DFT results

crystal & case & functional & remark & nuclear quadrupole coupling constant C_Q of ⁶⁷Zn [MHz] & EFG asymmetry parameter η \\
\hline
amorphous InGaZnO4 (cooled at 3 K/ps) & Zn atom (neighbours O at 1.85, 1.90 and 2.02 Å; H at 1.66 Å; nearest metal Zn at 2.81 Å; 1.62 Å from the defect) at an O vacancy holding one H (charge -1; as H on metal; the missing O was bonded to 1 In, 1 Ga and 2 Zn; nearest metals Zn at 1.6 Å, Zn at 1.9 Å, Ga at 2.2 Å, In at 2.6 Å and Ga at 3.0 Å) & DFT-r2SCAN & such values missed their lab check; a learned potential made the glass; metals trap two of the electrons, and in HSE06 such forms are almost never as stable as charge +1 & -27.3 & 0.28 \\